Calculated properties

Formula, Symmetry, System, Functional, Remark, Result
O3-NaCoO2, R-3m, +2% biaxial strain in the (0001) plane, DFT (PBEsol), -, strain energy E_s 8.211 meV per atom
O12 Pb5 Sn3, "P1, #1", -0.5% biaxial strain in the (001) plane, DD-r²SCANH+SOC, -, calculated VBM–CBM gap 2.00 eV
As1 Bi1 Mg2 Sr1, "P3m1, #156", -, DFT (PBEsol), -, atomic volume 27.9 Å³/atom
N1 Ni3 Sn1, "Pm-3m, #221", +1.5% biaxial strain in the (111) plane, DFT (r2SCAN), -, lowest q = 0 optical phonon frequency ν_opt (minus sign if imaginary) -66.54 1/cm
TiNiC, P-62m, -, PBEsol+DMFT, -, calculated VBM–CBM gap 0.00 eV
BeHg4Se5, I-4, -, DFT (r2SCAN), without LO-TO splitting, maximum zone-center phonon frequency (no LO-TO splitting) 436 1/cm
Si2N2O, Cmc21, +1.6% biaxial strain in the (100) plane, GW (G0W0@PBEsol), -, calculated VBM–CBM gap 6.92 eV
B2 Ti2 V1, "P4/mbm, #127", -, r²SCAN+SOC, -, electronic density of states near the Fermi level (within about 0.2 eV) 0.889 states/eV per atom